| Crystal | Symmetry | Case | Functional | Remark | ⁹⁹Tc nuclear quadrupole coupling constant (NQCC), eQV_zz/h [MHz] | EFG asymmetry parameter η |
|---|---|---|---|---|---|---|
| beta-Si3N4 | - | Tc_Si, charge +2, spin 1/2, about Cs symmetry, nucleus: Tc with 4 N at 1.82 to 1.85 Å, part of the defect and with the most spin | DFT-HSE06 | not checked against measurements | 14.9 | 0.63 |
| wurtzite zinc(II) oxide | P63mc | Tc-for-Zn substitution, charge +2, spin 1/2, about Cs symmetry, nucleus: Tc with 5 O at 1.84 to 2.15 Å, part of the defect and with the most spin | DFT-HSE06 | not checked against measurements; the ground state is unsure; the sign means little, as η is near 1 | 70.5 | 0.95 |